DFT results

triclinic Ag2Br6IRb (P1)
functional: r²SCAN+rVV10
first-neighbor distance r(Ag–Br): 2.61 Å
first-neighbor distance r(I–Br): 2.63 Å
first-neighbor distance r(Rb–Br): 3.35 Å

tetragonal AuHfPt (P4/mmm)
functional: r2SCAN
first-neighbor distance r(Pt–Pt): 2.82 Å
first-neighbor distance r(Au–Au): 2.85 Å
first-neighbor distance r(Hf–Pt): 2.85 Å
first-neighbor distance r(Hf–Au): 2.86 Å

rhombohedral CaLaPTe (R3m)
functional: r²SCAN+rVV10
first-neighbor distance r(La–P): 2.94 Å
first-neighbor distance r(Ca–P): 3.01 Å
first-neighbor distance r(Ca–Te): 3.18 Å

monoclinic PSSe2Th4 (P2/m)
functional: r²SCAN+rVV10
first-neighbor distance r(Th–P): 2.85 Å
first-neighbor distance r(Th–S): 2.85 Å
first-neighbor distance r(Th–Se): 3.00 Å